Computed values

CrCoP (Pnma), (010) surface, 5.2 Å film / PET-OMat-S (machine-learned potential) / surface energy 2.30 J/m^2
monoclinic Y4CoAg (C2/c, #15), (100)-oriented surface, 4.1-Å-thick slab / vdW-DF-C09 (remark: doubtful: it includes the strain energy of another functional's geometry) / surface energy 1.68 J/m^2